Simulation summary

BaSnS3 (Pnma, #62) by r²SCAN and r²SCAN+rVV10 -> εs 15.7
Be3N2 (Ia-3, #206) by r²SCAN -> εs 10.6
Ag3InF6 (R-3c) by r²SCAN -> εs 7.2
Rh2S3 (R-3c, #167) by r²SCAN -> εs 21.1
NaHSeO4 (P21/c) by r²SCAN -> εs 4.8
LaHfTaO6 (P-31c, #163) by r²SCAN -> εs 24.6
YVF6 (Fm-3m, #225) by r²SCAN+U and HSE06 (remark: has imaginary modes) -> εs 5.4
Ca5Ge3O11 (P-1, #2) by r²SCAN -> εs 11.0
La2ZnSe4 (Fd-3m) by r²SCAN and r²SCAN+rVV10 -> εs 17.7
hausmannite (Mn3O4) by r²SCAN+U and HSE06 -> εs 10.9
ZrOS (P213) by r²SCAN -> εs 16.9
Nd(HCO2)3 (R3m, #160) by r²SCAN -> εs 6.8
layered Li2MnO3 by r²SCAN+U and HSE06 -> εs 16.0; vs measured: static permittivity 11.9 (ceramic, microwave frequency, sintered with BaCu(B2O5) aid)
β-HfB2O5 by r²SCAN -> εs 10.9
α-LiAlO2 (R-3m, #166) by r²SCAN -> εs 11.0
Cs3TiF7 (P4/mbm, #127) by r²SCAN -> εs 10.2
AuInS (P21/c, #14) by r²SCAN -> εs 18.6
CdAlSbTe (R3m) by r²SCAN and r²SCAN+rVV10 -> εs 11.2
BaCu2(PO4)2 (P-1, #2) by r²SCAN and HSE06 -> εs 7.9
zircon-type LuPO4 (I41/amd) by r²SCAN -> εs 8.7
Zn3TeO6 (R3) by r²SCAN -> εs 15.7
Ca2ScRuO6 (P21/c) by r²SCAN and HSE06 -> εs 25.2
Cu2O (Pn-3m, #224) by r²SCAN -> εs 9.2; vs measured: static permittivity 7.6
Y2Cu2O2SeS (P4mm) by r²SCAN -> εs 20.1
Ba2CoF6 (I4/mmm, #139) by r²SCAN+U and HSE06 -> εs 13.9
CsHIF7 (P-1, #2) by r²SCAN -> εs 6.2
CaTaO2N (Pmc21) by r²SCAN -> εs 62.1
Na2CN2 (C2/m, #12) by r²SCAN -> εs 6.1
erniggliite (Tl2SnAs2S6) by r²SCAN and r²SCAN+rVV10 -> εs 17.0
Gd2RuO6 (C2/c, #15) by r²SCAN and HSE06 -> εs 18.4
Ca2CdP2 (Cmc21, #36) by r²SCAN -> εs 16.3
BaAg2GeTeS3 (P1, #1) by r²SCAN and r²SCAN+rVV10 -> εs 14.3